Computed values

At the PBEsol ΔSCF on r2SCAN+rVV10 geometries level, a surface Ru atom (bonded to 9 Ru, and to O of the adsorbate; 0.1 Å above the adsorbate-free surface's top heavy atom; one of 4 alike) beside the adsorbed product of the step MoO2Cl2 → MoOCl2* + O* on pristine Ru(0001) (adsorbed at an areal density of 0.99/nm²) (remark: its lab check passed, but had no case like this; the product may have lower forms) shows a core-level Ru 3d5/2 binding energy (from the Fermi level, calibrated to one measured line) of 279.92 eV and a core-level Ru 3d5/2 binding-energy shift (relative to the substrate's own line) of -0.08 eV.

According to PBE0-D3(BJ), the gas-phase reaction CBr3 → CBr2 + Br has a bond dissociation enthalpy at 298 K of 244.9 kJ/mol and a reaction entropy at 298 K and 1 bar of 127 J/(mol K).

According to r2SCAN meta-GGA, an O atom (bonded to 3 In; 2.44 Å from the defect) at an O vacancy (charge 0; the missing O was bonded to 3 In; nearest metals In at 1.7 Å, In at 2.0 Å, In at 2.6 Å, Zn at 3.3 Å and In at 3.6 Å) in In-Ga-Zn oxide (amorphous, 3:1:1 metal atomic ratio) (remark: not checked against measurements; a learned potential made the glass; with the core hole its sign may differ) has an initial-state O 1s binding-energy shift (relative to its element's mean in the defect-free film) of -0.08 eV and an initial-state O 1s binding-energy shift (relative to the same atom without the defect) of 0.19 eV.

According to r2SCAN + one-dimensional multiphonon theory with HSE06 coupling, the As interstitial (As_i) in diamond cubic Si (Fd-3m, #227) (μ_tot(q = +1) = 0 μB, μ_tot(q = 0) = 1 μB) (remark: one vibration describes it poorly; such values missed their lab check badly, and real capture can be far faster) has a direct multiphonon capture cross-section at 300 K (hole capture at charge 0) of 2.7e-16 cm².